Simulation summary

formula  symmetry  case  theory  result
KZrPO5  C2/c, monoclinic  -  DFT-r2SCAN  calculated band gap 4.40 eV
H3OI  R3m, rhombohedral  with the lattice vectors of H3OBr  HSE06+BSE  refractive index n at 589 nm with electron-hole interaction 2.036